crystal & space group & theory & result \\
\hline
Na4Ru(NO2)6·H2O & #15 & r²SCAN & depth of the in-gap state of the self-trapped hole 1.75 eV; EST (hole) 0.68 eV \\
RbTmO2 & #166 & r²SCAN & depth of the in-gap state of the self-trapped hole 1.32 eV; EST (hole) 0.47 eV \\
PbTaF7 & #11 & r²SCAN & depth of the in-gap state of the self-trapped hole 3.64 eV; EST (hole) 1.15 eV \\
BaPb4Cl10 & R-3m & r2SCAN+rVV10 & depth of the in-gap state of the self-trapped hole 2.34 eV; EST (hole) 0.59 eV; energy barrier for small-polaron hopping of holes 0.24 eV \\
ZnSO4·H2O & #15 & r²SCAN & depth of the in-gap state of the self-trapped hole 2.22 eV; EST (hole) 0.80 eV \\
CsCl-type CsBr & Pm-3m & r2SCAN+rVV10 & depth of the in-gap state of the self-trapped hole 2.52 eV; EST (hole) 0.72 eV; energy barrier for small-polaron hopping of holes 0.28 eV \\
Li2CaO2 & #164 & r²SCAN & depth of the in-gap state of the self-trapped hole 1.43 eV; EST (hole) 0.44 eV \\
PbBiO(PO4) & P-1 & r²SCAN & depth of the in-gap state of the self-trapped hole 1.88 eV; EST (hole) 0.74 eV \\